Simulation summary

At the r²SCAN level, In7Zr2Mg (space group P4/mmm, no. 123) shows a magnetic moment per atom of 0.0 Bohr magnetons per atom. At the PBE level, Cs2TeF6 (space group Fm-3m) shows a magnetic moment per atom of 0.0 Bohr magnetons per atom. At the r²SCAN level, LiNiCoF6 (space group P42nm) shows a magnetic moment per atom of 0.0 Bohr magnetons per atom. According to HSEsol, TaRbS3 (space group P63/mmc, no. 194) has a magnetic moment per atom of 0.0 Bohr magnetons per atom. At the r²SCAN level, VNa2CsO4 (space group I-42m, no. 121) shows a magnetic moment per atom of 0.0 Bohr magnetons per atom. According to r²SCAN, InTh2 (space group I4/mcm, no. 140) has a magnetic moment per atom of 0.0 Bohr magnetons per atom. At the r²SCAN level, alpha-NaFeO2-type CeKS2 shows a magnetic moment per atom of 0.2 Bohr magnetons per atom. According to r2SCAN+U, GeVO4 (space group Cc, no. 9) (remark: the magnetic order is undecided) has a magnetic moment per atom of 0.2 Bohr magnetons per atom.